Computed values

PET-OMat-S (machine-learned potential) run on cubic Ti2RuAl (#225) finished: elastic constant C44 = 58.13 GPa, Poisson's ratio (Voigt–Reuss–Hill average) = 0.404, aggregate compressional wave velocity VP = 5.530 km/s, transverse acoustic velocity vT in polycrystalline form = 2.216 km/s, θD from the mean sound velocity = 300.4 K
PET-OMAD-S (machine-learned potential) run on 3R-CaSi2 (#166) finished: elastic constant C44 = 44.56 GPa, Poisson's ratio (Voigt–Reuss–Hill average) = 0.212, aggregate compressional wave velocity VP = 7.058 km/s, transverse acoustic velocity vT in polycrystalline form = 4.267 km/s, θD from the mean sound velocity = 502.2 K
GGA-PBEsol run on L12 NbIr3 finished: elastic constant C44 = 270.0 GPa, Poisson's ratio (Voigt–Reuss–Hill average) = 0.238, aggregate compressional wave velocity VP = 5.825 km/s, transverse acoustic velocity vT in polycrystalline form = 3.417 km/s, θD from the mean sound velocity = 461.1 K
PET-OMAD-S (machine-learned potential) run on tetragonal InAl3P4 (#115) finished: elastic constant C44 = 48.43 GPa, Poisson's ratio (Voigt–Reuss–Hill average) = 0.292, Vickers hardness (empirical model) = 5.659 GPa, aggregate compressional wave velocity VP = 6.448 km/s, transverse acoustic velocity vT in polycrystalline form = 3.492 km/s, θD from the mean sound velocity = 416.7 K
GGA-PBEsol run on cubic LuH2 (#225), at the lattice parameters of LaH2 finished: elastic constant C44 = 25.59 GPa, Drude ħω_p (rms average over x, y and z) = 4.229 eV, bulk resistivity × MFP, directional mean = 17.45 10⁻¹⁶ Ω m², Poisson's ratio (Voigt–Reuss–Hill average) = -0.074, aggregate compressional wave velocity VP = 2.753 km/s, transverse acoustic velocity vT in polycrystalline form = 2.013 km/s
bond-order (force field) run on wurtzite CdTe (#186) finished: elastic constant C44 = 14.07 GPa, Poisson's ratio (Voigt–Reuss–Hill average) = 0.313, aggregate compressional wave velocity VP = 3.152 km/s, transverse acoustic velocity vT in polycrystalline form = 1.643 km/s, θD from the mean sound velocity = 168.8 K; vs experimental value: CdTe (cubic, F-43m): Debye temperature = 160 K; CdTe (zincblende, F-43m): Poisson's ratio = 0.41, longitudinal speed of sound = 3.4 km/s (300 K), transverse speed of sound = 1.7 km/s (300 K)
PET-OMAD-S (machine-learned potential) run on SrCd2Sb2 (P-3m1) finished: elastic constant C44 = 9.57 GPa, Poisson's ratio (Voigt–Reuss–Hill average) = 0.326, aggregate compressional wave velocity VP = 3.164 km/s, transverse acoustic velocity vT in polycrystalline form = 1.608 km/s, θD from the mean sound velocity = 173.5 K
GGA-PBEsol run on MgGeO3 ilmenite finished: elastic constant C44 = 85.62 GPa, ω_max(Γ) of the simulation cell = 686.3 cm^-1, Poisson's ratio (Voigt–Reuss–Hill average) = 0.264, aggregate compressional wave velocity VP = 7.947 km/s, transverse acoustic velocity vT in polycrystalline form = 4.502 km/s, θD from the mean sound velocity = 697.0 K; vs experimental value: longitudinal speed of sound = 7.97 km/s (ilmenite structure, polycrystal), transverse speed of sound = 4.21 km/s (ilmenite structure, polycrystal)
PET-OMAD-S (machine-learned potential) run on rhombohedral NiCuAl2 (#160) finished: elastic constant C44 = 30.24 GPa, Poisson's ratio (Voigt–Reuss–Hill average) = 0.356, aggregate compressional wave velocity VP = 5.497 km/s, transverse acoustic velocity vT in polycrystalline form = 2.603 km/s, θD from the mean sound velocity = 370.5 K
MACE-MPA-0 (machine-learned potential) run on trigonal LaCd2Ge2 (#164) finished: elastic constant C44 = 22.56 GPa, Poisson's ratio (Voigt–Reuss–Hill average) = 0.290, aggregate compressional wave velocity VP = 3.749 km/s, transverse acoustic velocity vT in polycrystalline form = 2.037 km/s, θD from the mean sound velocity = 229.5 K
GGA-PBEsol run on rhombohedral SnGeSSe (#160) finished: elastic constant C44 = 40.27 GPa, Poisson's ratio (Voigt–Reuss–Hill average) = 0.244, aggregate compressional wave velocity VP = 4.030 km/s, transverse acoustic velocity vT in polycrystalline form = 2.346 km/s, θD from the mean sound velocity = 273.4 K
PET-OMAD-S (machine-learned potential) run on tetragonal TaNbC2 (#115) finished: elastic constant C44 = 77.81 GPa, Poisson's ratio (Voigt–Reuss–Hill average) = 0.368, aggregate compressional wave velocity VP = 5.837 km/s, transverse acoustic velocity vT in polycrystalline form = 2.670 km/s, θD from the mean sound velocity = 373.4 K